Computed values

## HF/H3PO4 attack on the Si–O bond of Si(NH2)2(OH)–OSiH3 (SiON cluster model) in water, 3 additional explicit water molecules, 1 M preassociated etchant, associative pathway
ωB97M-V/C-PCM//B3LYP-D4 results
remark: this method missed its lab check; no saddle was found, so a constrained structure stands in for it
relative Gibbs energy of TS1 (Si-F formation, 25 °C, separated reactants taken as zero): 9.5 kJ/mol

## the first transition state in the aqueous cleavage of the Si-Si bond of SiH2-Si on an edge of a ten-atom cage cut from silicon and capped with H, as on a (100) face (a cluster model of silicon) by OH⁻ with N(CH3)4⁺, 3 further explicit waters, etchant at 1 mol/L, its parts already together, associative path; at this point: Si-O forms
B3LYP-D4/C-PCM results
d(Si–Si) for the bond to the leaving group: 2.339 Å
unsigned wavenumber of the imaginary mode: 87 cm⁻¹
internuclear distance of the nascent Si–O bond: 2.398 Å
bond angle between the attacking and departing groups: 87 degrees

## Al3Ti (space group I4/mmm), free-standing 0.75 nm diameter [001] nanowire, D022 structure, 24 atoms per repeat, as Al18Ti6, 300 K, current along the wire
PBEsol on rescaled r²SCAN geometries results
remark: not checked against measurements; partly reconstructed from the ideal cut
ballistic conductance: 1.34 G₀
ballistic conductance per unit area: 0.237 ×10¹⁵ S/m²
area-normalized ballistic conductance relative to bulk: 0.473
σ/σ_bulk in the constant relaxation time approximation with τ = τ_bulk: 0.163
relative contribution of the majority spin channel to the total ballistic conductance: 13 %

## parallel-plate capacitor of wurtzite-type Al0.67Sc0.33N(0001) with both W(110) plates grounded, 8 cation planes thick, ordered alloy with zigzag chains of the rarer cation, bcc W strained to fit the film, abrupt single-domain model, with 1/3 N added for each outermost cation at its top interface, polarized away from the top interface, planes counted from the interface that the polarization points away from
r²SCAN+rVV10 results
remark: not checked against measurements
mean QTAIM charge of the cations in cation plane 7: 2.22 e
mean QTAIM charge of the cations in cation plane 8: 2.08 e

## zinc-blende GaAs (space group F-43m, cubic), vacancy–As complex (Vac_Ga–As_Ga), charge -2, spin 1/2, about Cs symmetry, nucleus: As with 3 Ga at 2.46 Å and 1 As at 2.58 Å, with the most spin
HSE06 results
remark: the isotropic part lacks core polarization; in a test radical the isotropic part was over 25% off the all-electron value
⁷⁵As isotropic hfcc: 284 MHz
b(⁷⁵As) (anisotropic hf term, A∥ = a + 2b): 60.2 MHz

## VC (space group Fm-3m, cubic), bound F–vacancy pair, with the vacancy on the V site,, F adjacent to 5 V and 10 C, with off-site displacement of host C
RPBE on rescaled r²SCAN geometries results
remark: not checked against measurements; run without spin, though r2SCAN would give the crystal moments; the lone vacancy reconstructs, with host C displaced off the lattice sites
binding energy of interstitial fluorine to the vacancy excluding ZPE (positive for attraction): 2.97 eV
F–vacancy binding energy (relative to interstitial F, positive for attraction, with r2SCAN ZPE correction): 2.97 eV

## corundum (Al2O3), Ag-on-Al substitution (Ag_Al), spin-polarized, total moment 2 μB at charge state 0 and 1 μB at charge state -1
HSE06 results
E(-/0) - E_VBM: 2.90 eV
E_CBM - E(-/0): 5.22 eV

## monoclinic HfO2, Mg–Mg complex (Mg_Hf–Mg_Hf), charge state -2
r²SCAN results
Bader charge on a single O atom at 3.1 Å from the defect centre, the lower of 2 distinct values there: -1.36 e
Bader charge of one O atom 3.1 Å from the defect center (higher value of the 2 types at that distance): -0.77 e
O Bader charge (one atom, 3.2 Å from the defect center): -1.33 e
O Bader charge (one atom, 3.8 Å from the defect center): -1.38 e
O Bader charge (one atom, 3.9 Å from the defect center): -1.37 e
Hf Bader charge (one atom, 4.0 Å from the defect center): 2.64 e